Task: estimate the MS0 result for a neutral missing strontium atom in a sheet of SrO4Cl2 (28-atom cell).
Answer: work function φ 4.91 eV

Q: What does PBEsol+SOC give for a (10-10)-oriented Li3NdBi2 surface (P-3m1) (8.1 Å film)?
A: The work function φ is 3.61 eV.